With DFT-r2SCAN, we obtain for VNiSi (P6₃/mmc) an electronic density of states near the Fermi level (within about 0.2 eV) of 0.852 states/eV per atom, an orientationally averaged unscreened plasma frequency of 3.032 eV, a ħω_p,ab of 3.009 eV, a free-carrier plasma energy in the c direction of 3.079 eV, a ⟨ρλ⟩ (orientational average) of 12.55 10⁻¹⁶ Ω m² and an in-plane ρ_0 × λ (⊥ c) of 13.14 10⁻¹⁶ Ω m².
With GW (G0W0 from PBEsol), we obtain for In₂Al₅Sb₄As₃ (R3m) (at 2 GPa) a theoretical E_g^dir of 1.205 eV.
With DFT-r2SCAN, we obtain for ordered ZrSi₀.₅Ge₀.₅O₄ (I-4m2) a lattice constant a of 6.673 Å, a unit-cell parameter c of 6.128 Å, a density ρ of 5.003 g/cm^3, a ⟨d_NN⟩ of 1.758 Å, a minimum first-shell coordination distance d_min of Zr of 2.105 Å and a maximum distance from Zr to its first-shell neighbors of 2.326 Å.
Calculations on Cs2Ag2SiC3 (Pmm2) with MACE-MPA-0 (machine-learned potential) yield a volume per atom of 33.6 Å³/atom.
With DFT-PBEsol, we obtain for Hg₇S₆Se (R3m) (remark: doubtful; metallic, and in good metals electrons carry most of the heat; the lattice part leaves out scattering by electrons, so may be too high) a c-axis κ_lat at 300 K of 1.096 W/(m·K).
Calculations on PtIrNi₂Al₄ (Pmm2) with DFT-PBEsol yield a G_VRH of 77.01 GPa, a modulus of elasticity (Hill average) of 204.4 GPa, a Poisson's ratio (Hill) of 0.327, a longitudinal sound velocity v_l (polycrystalline) of 5.502 km/s, a transverse elastic wave velocity in the polycrystal of 2.789 km/s and a Debye temperature Θ_D from the average sound velocity of 397.4 K.
Calculations on ScInSe₃ (P2₁/m) with DFT-r2SCAN yield a B_0 of 29 GPa.
Calculations on ordered In₀.₅GaAl₀.₅O₃ (R-3) (+1.5% biaxial strain in the (0001) plane) with DFT-r2SCAN yield a lattice constant a of 5.239 Å, a unit-cell parameter c of 13.53 Å, a density ρ of 5.844 g/cm^3, a ⟨d_NN⟩ of 1.946 Å, a minimum first-shell coordination distance d_min of In of 2.183 Å and a maximum distance from In to its first-shell neighbors of 2.183 Å.
With r2SCAN0, we obtain for ordered BeS₀.₅Se₀.₅ (P-4m2) (+1.6% uniaxial strain along [110]) a theoretical E_g of 4.39 eV.
With DFT-HSE06, we obtain for Cs₂KAuF₆ (Fm-3m) (remark: doubtful: a missing or small moment may come from starting with too little spin, or none) a theoretical E_g of 0.00 eV.
With DFT-r2SCAN, we obtain for Na₂Pt₂P₂S₇O (Cm) a density ρ of 3.806 g/cm^3, a ⟨d_NN⟩ of 2.150 Å, a lattice constant a of 10.28 Å, a b-axis length of 10.31 Å, a unit-cell parameter c of 7.753 Å and a lattice parameter β (conventional cell) of 128.3 deg.
Calculations on TaNb₂Pd₆Al₃ (Cmmm) with DFT-r2SCAN yield a density ρ of 9.966 g/cm^3, a ⟨d_NN⟩ of 2.657 Å, a lattice constant a of 4.083 Å, a b-axis length of 12.26 Å, a unit-cell parameter c of 7.231 Å and an average nearest-neighbor distance around Nb (CN = 12) of 2.879 Å.
Calculations on Hf₃Ti₂In (Cmmm) with r2SCAN+rVV10 yield a formation enthalpy of -0.09 eV atom⁻¹.
Calculations on Rb2GeSeTe (P21/m) with optB88-vdW yield a theoretical E_g of 0.85 eV.
Calculations on Ta2S5 (C2/c) with HLE16 yield a m_e* of 0.33 m0.
With mTASK, we obtain for Hf₂SnSTe₄Se (P1) a theoretical E_g of 0.00 eV.
With HSE03, we obtain for TiCuAl₆ (Fm-3m) (remark: without LO-TO splitting) a top zone-centre optical mode of 387 cm⁻¹.
With DFT-PBEsol, we obtain for trigonal potassium hexahydridosilicate a lowest optical phonon frequency at Γ (imaginary shown as negative) of 114.1 cm⁻¹, an average electronic part of the relative permittivity of 3.428, a mean long-wavelength refractive index of 1.851 and an optical birefringence (extraordinary minus ordinary) of -0.067.
With DFT-HSE06, we obtain for In₂SiS (R-3m) a theoretical E_g of 0.00 eV.
Calculations on Fe₄Pt₅ (I4/mmm) with DFT-r2SCAN yield a formation enthalpy of -0.25 eV atom⁻¹.
With r2SCAN+SOC, we obtain for tin(IV) sulfide (P2₁) a volume per atom of 30.0 Å³/atom.
With DFT-HSE06, we obtain for CsKNaAs (P-3m1) (on the lattice of CsKNaP) a theoretical E_g^dir of 0.668 eV.
With DFT-HSE06, we obtain for Y₃RhAl₃Sn₂ (P-62m) a volume per atom of 21.6 Å³/atom.
With DFT-PBEsol, we obtain for RbNa₂TaSe₄ (I-42m) (at 2 GPa) a theoretical E_g of 1.93 eV.
With DFT-PBEsol, we obtain for Co₂AgAl (Fmmm) (remark: doubtful: it relaxed to a cell whose proportions differ from the given one's by over 8%) a volume per atom of 12.6 Å³/atom.
With r2SCAN+SOC, we obtain for V₄CN (P-3m1) a formation enthalpy of -0.82 eV atom⁻¹.
Calculations on HfPt2S5Se (P3m1) with TM (remark: doubtful: it includes the strain energy of another functional's geometry) yield a formation enthalpy of -0.77 eV atom⁻¹.
With DFT-HSE06, we obtain for Al7PSb6 (I-4m2) a theoretical E_g^dir of 1.484 eV.
With WC, we obtain for Sn₃Sb₂ (P-3m1) an electronic density of states near the Fermi level (within about 0.2 eV) of 0.495 states/eV per atom.
Calculations on C15 LaPt2 (Fd-3m) with DFT-r2SCAN yield a formation enthalpy of -1.16 eV atom⁻¹.
With DFT-PBEsol, we obtain for BaAu₂SiTe₃Se (P1) (-1.6% uniaxial strain along [100]) a volume per atom of 29.6 Å³/atom.
Calculations on CuInSiSe₄ (I-4) with DFT-PBEsol yield an elastic modulus C13 of 33.25 GPa, an elastic modulus C33 of 53.44 GPa, an elastic modulus C44 of 30.20 GPa, a Poisson's ratio (Hill) of 0.280, a longitudinal sound velocity v_l (polycrystalline) of 3.561 km/s and a transverse elastic wave velocity in the polycrystal of 1.970 km/s.